Computed values

α-cristobalite SiO2(101) with 4.9 single silanols per nm², band of the torsion of OH bonded to Hf (one mode per cell) at the reacting site after the step Hf-O-H* + AlMe3 → Hf-O-AlMe2* + CH4 (earlier: HfCl4 binds at O-H and loses Cl as HCl, then H2O replaces the grafted group's Cl with OH, releasing HCl (three times)), 1.6 nm² cell
functional: rev-vdW-DF2
remark: such values missed their lab check in r2SCAN+rVV10; the product may have lower forms; less sure, as it couples to atoms that were held
band position (harmonic approximation): 366 cm^-1

baddeleyite-type hafnium oxide, tungsten–tin complex (W_Hf–Sn_Hf), charge 0, spin 1, about C1 symmetry, nucleus: O with 1 W at 2.02 Å and 2 Hf at 2.06 to 2.15 Å, 2.02 Å from the atom with the most spin
functional: r2SCAN on HSE06 geometries
nuclear quadrupole coupling constant of ¹⁷O: -2.18 MHz
Voronoi spin population of the atom: 0.058 electrons